Simulation summary

According to DFT-LDA, tetragonal SnPb<sub>2</sub>GeSe<sub>4</sub> (P4/mmm) (remark: doubtful: the cell and its end members may not have kept one structure) has a mixing enthalpy with respect to Pm-3m SnPb<sub>3</sub>Se<sub>4</sub> and Pm-3m SnGe<sub>3</sub>Se<sub>4</sub> of 35.63 meV atom⁻¹.